formula, space group, case, method, remark, result
β-Si3N4, P63/m, "O on N's site, on the N site with 3 Si neighbours at a mean 1.74 Å, net spin 1 μB at charge -2 and 0 μB at charge -3, in a metastable form at charge -2", HSE06, it has rearranged away from the named sites; one charge is never the lowest (negative U), offset ΔQ of the potential energy curve minima for charge states -2 and -3 1.41 amu^½ Å; maximum atomic displacement between charge states -2 and -3 0.18 Å
monoclinic HfO2, P21/c, "Co on Hf's site, net spin 5 μB at charge 0 and 4 μB at charge -1", HSE06, the same atoms are lower as another defect, offset ΔQ of the potential energy curve minima for charge states 0 and -1 3.28 amu^½ Å; maximum atomic displacement between charge states 0 and -1 0.25 Å
GaN (gallium nitride), -, "tungsten at an interstitial site, net spin 2 μB at charge +2 and 1 μB at charge +1, in a metastable form at charge +1", HISS, -, offset ΔQ of the potential energy curve minima for charge states +2 and +1 2.31 amu^½ Å; maximum atomic displacement between charge states +2 and +1 0.17 Å
Si (silicon), -, "carbon at a substitutional site neighboring copper at an interstitial site, net spin 0 μB at charge +1 and 1 μB at charge 0", HISS, one charge is never the lowest (negative U); the pair isn't bound at some charges, offset ΔQ of the potential energy curve minima for charge states +1 and 0 0.45 amu^½ Å; maximum atomic displacement between charge states +1 and 0 0.03 Å